First-principles data

rev-vdW-DF2 gives SiCl3CH3* on Co/Si-terminated CoSi2(110) a d_min(Cl–Co), adsorbate Cl to surface Co of 2.60 Å, a carbon–hydrogen bond length in the adsorbate of 1.10 Å, a carbon–silicon bond length in the adsorbate of 1.84 Å and a length of the longest Si-Cl bond within the adsorbed species of 2.10 Å.